Computed values

PBE+U run on monoclinic Sr3CaMn4O12 (C2, No. 5) finished: largest spin moment on one atom = 3.230 μB
GFN1-xTB (tight binding) run on orthorhombic NbW3Se8 (Imm2, No. 44), +1.5% shear strain between [001] and [010] finished: density of states within about 0.4 eV of the Fermi level = 0.358 states/eV per atom
DFT (PBEsol) run on cubic SrCaHfZrO6 (F-43m, No. 216) finished: volume = 13.8 Å³ per atom
DFT (PBE) run on WMoS4, two-dimensional crystal, +1.5% uniaxial strain in its plane, at right angles to a shortest lattice vector finished: energy relative to the unstrained cell = 2.658 meV/atom, uniaxial stress, positive in tension = 1.898 N/m
DFT (PBEsol) run on monoclinic Hg2TeS (Cm, No. 8) finished: volume = 29.8 Å³ per atom
PET-OMat-S (machine-learned potential) run on tetragonal MoZrN2 (P4/mmm, No. 123) finished: elastic constant C44 = 45.83 GPa, Poisson's ratio (Hill average) = 0.350, longitudinal speed of sound in a polycrystal = 6.992 km/s, transverse speed of sound in a polycrystal = 3.358 km/s, elastic Debye temperature = 503.7 K
AM05 run on 2H-indium arsenide (remark: doubtful) finished: shear modulus (Hill average) = 25.04 GPa, Young's modulus (Hill average) = 65.05 GPa, elastic constant C11 = 89.90 GPa, elastic constant C12 = 42.26 GPa, elastic constant C13 = 28.92 GPa, elastic constant C33 = 105.4 GPa; vs lab value: InAs (F-43m): shear modulus 28 GPa, Young's modulus 74 GPa
SevenNet-0 (machine-learned potential) run on hexagonal Co5Cu (P-6m2, No. 187), -1.5% biaxial strain in the (0001) plane finished: volume = 10.8 Å³ per atom
DFT (PBE) run on Sr2HfSnO6 (P4/mcc) (remark: doubtful: it includes the strain energy of another functional's geometry) finished: formation energy = -2.75 eV per atom
r2SCAN meta-GGA run on rhombohedral InAlNSb (R3m, No. 160), -2% biaxial strain in the (0001) plane (remark: doubtful) finished: mean Fermi velocity = 4.444 10⁵ m/s
AM05 run on tetragonal barium manganese arsenide (BaMn2As2) (I4/mmm, No. 139), no spin finished: density of states within about 0.4 eV of the Fermi level = 1.339 states/eV per atom
WC run on B1 zinc telluride finished: density of states within about 0.2 eV of the Fermi level = 0.519 states/eV per atom, mean Fermi velocity = 6.278 10⁵ m/s